{"formula": "NH3-assisted Si(NHSiH3)F2-NHSiH3 + H2O reaction (aqueous Si–N cleavage, silicon nitride cluster model)", "case": "3 further explicit waters, etchant at 1 mol/L, associative path", "xc": "r²SCAN-D4/SMD//B3LYP-D4", "remark": "this method missed its lab check", "complexation free energy at 25 °C (reactant complex minus separated reactants) [kJ/mol]": 23.3, "free energy of TS1 (Si–O formation with H transfer) relative to the isolated reactants at 25 °C [kJ/mol]": 34.5, "ΔG of the first intermediate (adduct) vs. separated reactants at 25 °C [kJ/mol]": -24.1, "ΔG of TS2 vs. separated reactants (H transfer, 25 °C) [kJ/mol]": -4.4, "second-intermediate free energy referenced to the free reactants (adduct, 25 °C) [kJ/mol]": -7.6, "Gibbs free energy of the third intermediate (adduct) relative to the separated reactants at 25 °C [kJ/mol]": 3.4}
{"formula": "a-In-Ga-O (cation ratio In:Ga = 3:1)", "case": "Ga atom (bonded to 5 O; 2.45 Å from the defect) at an O vacancy holding one H (charge +1; as H on metal; the missing O was bonded to 3 In and 1 Ga; nearest metals In at 2.1 Å, In at 2.1 Å, Ga at 2.4 Å, In at 2.6 Å and In at 3.6 Å)", "xc": "r2SCAN", "remark": "such values missed their lab check; a learned potential made the glass", "nuclear quadrupole coupling constant C_Q of ⁷¹Ga [MHz]": 38.0, "electric field gradient asymmetry parameter": 0.13}
{"formula": "a 3-atom Ru cluster on α-cristobalite SiO2(101) with 4.9 Cl per nm²", "case": "unreacted with the surface", "xc": "rev-vdW-DF2", "remark": "the same calculation in r2SCAN+rVV10 missed its lab check; rests on an intact structure that is metastable against reacting with the surface", "ΔE(upright or heaped − flat-lying) [eV]": -0.07}
{"formula": "CH3OH* → CH3O* + H* on Rh(211) with 1.7 hfac ligands per nm² preadsorbed", "case": "1.78 nm² cell, hfac: hexafluoroacetylacetonate", "xc": "RPBE//rev-vdW-DF2", "remark": "the layer has a lower arrangement that the search missed; the search may have missed a lower arrangement of the layer; the clean surface's cell may differ in width", "ΔETS relative to the clean surface (gas-phase reference for both) [eV]": 0.05}
{"formula": "clean wurtzite ZnO(10-10)", "case": "F atom (bonded to Mo; F-Mo 1.85 Å) of intact adsorbed MoF6, coverage 0.75 per nm²", "xc": "r²SCAN ΔSCF on r²SCAN+rVV10 geometries", "remark": "not checked against measurements; at best metastable, as a reacted form is lower; a bond of the surface opens; less sure, as electrons probably drifted into a level that the hole pulls down", "chemical shift ΔEb of the fluorine 1s binding energy relative to fluorine bonded to molybdenum in MoF6 vapour [eV]": -3.65, "F 1s BE shift due to final-state effects, referenced to F bound to Mo in MoF6 vapor [eV]": -1.79}
{"formula": "Si dangling bond (backed by three C) with added NH2 near the interface of SiO2 on the polar faces of 4H-SiC (model 3)", "case": "0.7 Å into the 4H-SiC from interface 1, the Si face, (0001), of 4H-SiC against SiO2", "xc": "r2SCAN", "remark": "one site in one model; the site was built around H, so may be tight; a lower structure may be missing; its depth differs with its charge; not checked against measurements", "passivation reaction energy (negative if exothermic) exchanging atoms with N2 molecules and H2 molecules (Fermi level at mid-gap of 4H-SiC) [eV]": -3.00, "passivation ΔE (exothermic negative) for reaction with NH3 giving off 1/2 H2, Fermi level at gap center of 4H-SiC [eV]": -2.01}
{"formula": "amorphous In-Ga-Zn-O (In:Ga:Zn = 2:3:1)", "case": "In atom (bonded to 6 O; 2.40 Å from the defect) at interstitial H (charge -1; as a hydroxyl; nearest metals Ga at 2.1 Å, Ga at 2.3 Å, In at 2.4 Å, Zn at 2.7 Å and Zn at 3.2 Å)", "xc": "r2SCAN", "remark": "not checked against measurements; a learned potential made the glass; the structure isn't a minimum in HSE06; metals trap two of the electrons, and in HSE06 such forms are almost never as stable as charge +1; without the cell's charged background, about 0.2 eV higher per unit of positive charge; with the core hole its sign may differ", "In 1s binding energy shift in the initial-state approximation, relative to the In mean in the pristine film [eV]": -0.18, "initial-state In 1s core-level shift (CLS) from the same atom's binding energy in the pristine structure [eV]": 0.07}
{"formula": "a-In-Zn-O (cation ratio In:Zn = 1:5)", "case": "Zn atom (bonded to 4 O; 3.38 Å from the defect) at interstitial H (charge -1; as H on metal; nearest metals Zn at 1.6 Å, In at 1.9 Å, Zn at 2.2 Å, Zn at 3.1 Å and In at 3.2 Å)", "xc": "r2SCAN", "remark": "such values missed their lab check; a learned potential made the glass; usually not the lowest form at this charge; includes a lasting rearrangement of the glass", "zinc-67 quadrupolar coupling C_Q [MHz]": 26.3, "electric field gradient asymmetry parameter": 0.46}